According to r2SCAN+rVV10, YAlC (No. 63) has a density of 3.98 g/cc, a decomposition energy ΔEd (compound minus competing phases) of 193 meV/atom, a cohesive energy of the solid of 5.60 eV atom⁻¹ and a total density of states (TDOS) at EF of 0.20 per eV per atom.

At the r2SCAN+rVV10 level, Cs3Cu4Se4 (No. 6) shows a density of 5.13 g/cc, a cohesive energy of the solid of 3.39 eV atom⁻¹ and a total density of states (TDOS) at EF of 0.221 per eV per atom.

According to r2SCAN+rVV10, SrAlSnTaO6 (No. 160) has a density of 7.15 g/cc, a decomposition energy ΔEd (compound minus competing phases) of 104 meV/atom and a cohesive energy of the solid of 6.36 eV atom⁻¹.

At the r²SCAN level, FeTi3Te6 (P-31m) shows a density of 6.29 g/cc, a decomposition energy ΔEd (compound minus competing phases) of 68 meV/atom, a cohesive energy of the solid of 3.91 eV atom⁻¹ and a total density of states (TDOS) at EF of 0.53 per eV per atom.

According to PBEsol, PrRh3B2 (P6/mmm) has a density of 9.83 g/cc and a total density of states (TDOS) at EF of 0.55 per eV per atom.

According to r²SCAN, V3Fe3C (Fd-3m) has a density of 6.90 g/cc, a decomposition energy ΔEd (compound minus competing phases) of 93 meV/atom, a cohesive energy of the solid of 5.30 eV atom⁻¹ and a total density of states (TDOS) at EF of 0.72 per eV per atom.

At the r2SCAN+D4 level, Li3BiSe2Br2 (No. 166) shows a density of 5.06 g/cc and a decomposition energy ΔEd (compound minus competing phases) of 13 meV/atom.

According to r²SCAN, NaBrF4 (I4/mcm) has a density of 3.50 g/cc, a decomposition energy ΔEd (compound minus competing phases) of -80 meV/atom and a cohesive energy of the solid of 2.66 eV atom⁻¹.

According to r2SCAN+rVV10, K2PdP2 (No. 63) has a density of 3.41 g/cc, a cohesive energy of the solid of 3.10 eV atom⁻¹ and a total density of states (TDOS) at EF of 0.526 per eV per atom. In the lab, it shows a density of 3.142 g/cm³ (K2PdAs2 type, X-ray).

At the r²SCAN level, PaO (No. 225) shows a density of 13.78 g/cc, a decomposition energy ΔEd (compound minus competing phases) of 309 meV/atom, a cohesive energy of the solid of 7.17 eV atom⁻¹ and a total density of states (TDOS) at EF of 1.80 per eV per atom. In experiments on it, the density is 13.43 g/cm³.

At the r²SCAN level, HgZrV2O8 (No. 82) shows a density of 6.37 g/cc, a decomposition energy ΔEd (compound minus competing phases) of 32 meV/atom and a cohesive energy of the solid of 5.63 eV atom⁻¹.

According to r2SCAN+rVV10, NaLi4I5 (Cmc21) has a density of 3.35 g/cc, a decomposition energy ΔEd (compound minus competing phases) of 24 meV/atom and a cohesive energy of the solid of 2.85 eV atom⁻¹.

At the r²SCAN level, Ba2(CN2)F2 (Fmm2) shows a density of 4.39 g/cc, a decomposition energy ΔEd (compound minus competing phases) of 53 meV/atom and a cohesive energy of the solid of 5.57 eV atom⁻¹.

According to r2SCAN+rVV10, Ni4Bi13I6 (No. 71) has a density of 8.03 g/cc, a decomposition energy ΔEd (compound minus competing phases) of 29 meV/atom, a cohesive energy of the solid of 2.83 eV atom⁻¹ and a total density of states (TDOS) at EF of 0.27 per eV per atom.

At the r²SCAN level, YCdAl2 (No. 123) shows a density of 5.13 g/cc, a decomposition energy ΔEd (compound minus competing phases) of 74 meV/atom, a cohesive energy of the solid of 3.46 eV atom⁻¹ and a total density of states (TDOS) at EF of 0.29 per eV per atom.

According to r2SCAN+rVV10, TlNbOF4 (C2) has a density of 5.95 g/cc and a cohesive energy of the solid of 5.17 eV atom⁻¹.

At the r2SCAN+rVV10 level, NaAg3Te4 (No. 62) shows a density of 6.59 g/cc, a decomposition energy ΔEd (compound minus competing phases) of 37 meV/atom and a cohesive energy of the solid of 2.82 eV atom⁻¹.

According to r²SCAN, LaBi2O4Cl (No. 166) has a density of 7.48 g/cc, a decomposition energy ΔEd (compound minus competing phases) of 32 meV/atom and a cohesive energy of the solid of 4.77 eV atom⁻¹.

At the r²SCAN level, BaAlH5 (No. 4) shows a density of 3.39 g/cc and a cohesive energy of the solid of 2.91 eV atom⁻¹.

According to r²SCAN, SrBeF4 (Pna21) has a density of 3.93 g/cc and a decomposition energy ΔEd (compound minus competing phases) of 8 meV/atom.

At the r2SCAN+rVV10 level, KBr3 (No. 58) shows a density of 3.19 g/cc and a cohesive energy of the solid of 2.34 eV atom⁻¹.

According to r²SCAN, Li2MoRuAl4 (Cmmm) has a density of 4.75 g/cc, a cohesive energy of the solid of 3.95 eV atom⁻¹ and a total density of states (TDOS) at EF of 0.16 per eV per atom.

According to r²SCAN, RhBe2 (No. 139) has a density of 6.79 g/cc, a cohesive energy of the solid of 4.88 eV atom⁻¹ and a total density of states (TDOS) at EF of 0.186 per eV per atom. As measured, RhBe2 (phase not stated) has a density of 6.775 g/cm³ (X-ray density).

At the r²SCAN level, KInW2O8 (P-3m1) shows a density of 5.05 g/cc, a decomposition energy ΔEd (compound minus competing phases) of 34 meV/atom and a cohesive energy of the solid of 5.74 eV atom⁻¹.

According to r²SCAN, YbAu2 (No. 139) has a density of 15.07 g/cc, a decomposition energy ΔEd (compound minus competing phases) of -38 meV/atom, a cohesive energy of the solid of 3.78 eV atom⁻¹ and a total density of states (TDOS) at EF of 1.49 per eV per atom.

According to r2SCAN+rVV10, Cs2BeInBr5 (No. 140) has a density of 4.21 g/cc, a decomposition energy ΔEd (compound minus competing phases) of 60 meV/atom and a cohesive energy of the solid of 3.19 eV atom⁻¹.

According to r2SCAN+rVV10, Li7CBr3 (No. 191) has a density of 2.33 g/cc, a decomposition energy ΔEd (compound minus competing phases) of 356 meV/atom and a cohesive energy of the solid of 2.75 eV atom⁻¹.

At the r2SCAN+U level, Cs2NaCoF6 (No. 164) shows a density of 4.06 g/cc.

At the r²SCAN level, CsBeP (No. 12) shows a density of 3.50 g/cc, a decomposition energy ΔEd (compound minus competing phases) of -117 meV/atom and a cohesive energy of the solid of 3.22 eV atom⁻¹.

At the PBE level, ordered Ba0.5Sr0.5Al2 (No. 216) shows a density of 3.73 g/cc, a decomposition energy ΔEd (compound minus competing phases) of 28 meV/atom, a cohesive energy of the solid of 3.10 eV atom⁻¹ and a total density of states (TDOS) at EF of 0.54 per eV per atom.

According to r²SCAN, LuAcS3 (No. 62) has a density of 6.90 g/cc and a cohesive energy of the solid of 5.79 eV atom⁻¹.

At the r²SCAN level, BaNiSn3 (No. 107) shows a density of 7.16 g/cc, a decomposition energy ΔEd (compound minus competing phases) of 10 meV/atom, a cohesive energy of the solid of 3.79 eV atom⁻¹ and a total density of states (TDOS) at EF of 0.38 per eV per atom.